Calculated properties

r2SCAN+rVV10 predicts that monoclinic HfO2, space group P21/c, with Si substituted on 6.25% of the cation sublattice (lattice-matched to the polar phase's (111) plane under -3% biaxial strain, own minimum-energy orientation, cation disorder from a single Hf30Si2O64 SQS) (remark: the monoclinic phase is strongly distorted) has a V per cation of 33.48 Å3 and a mean biaxial stress (tension positive) of -5.4 GPa.
r2SCAN+rVV10 predicts that Zn0.67Mg0.33O in the NaCl (B1) structure with 12.5% gallium on the metal sites and compensating metal vacancies on 6.25% of them (unstressed, disorder represented by a single Zn23Mg16Ga6O48 quasirandom cell) has a V per cation of 18.75 Å3.
r2SCAN+rVV10 gives wurtzite GaN with Sc on 41.7% of the cation sites ((0001) film at +1% biaxial strain, one quasi-random Ga28Sc20N48 cell) a V per cation of 25.08 Å3, a unit-cell c/a ratio of 1.519, a u_avg (wurtzite internal parameter) of 0.3958 and a mean biaxial stress (tension positive) of 2.4 GPa.
r2SCAN+rVV10 predicts that wurtzite Ga0.75Sc0.25N with Y on 2.08% of the cation sites (stress-free, one quasi-random Ga35Sc12YN48 cell, uniform polarization reversal through the layered hexagonal structure) has a volume per cation at the transition state of 23.30 Å3, a c/a (TS) of 1.333 and a calculated electronic band gap (at the transition state) of 1.95 eV.